First-principles data

Compound & System & Functional & Remark & BE(Mo 3d5/2) relative to the Fermi edge with single-line experimental calibration [eV] & Mo 3d5/2 relative binding energy (substrate line set to zero) [eV] \\
\hline
bare Mo(110) & surface Mo atom (bonded to H and 10 Mo, and to C of the adsorbate; level with the adsorbate-free surface's top heavy atom) beside reacted Hf(MeCp)2Me(OMe) (rearranged), coverage 0.65 per nm² & RPBE ΔSCF on r2SCAN+rVV10 geometries & its lab check passed, but had no case like this; other products may be lower & 227.72 & -0.17 \\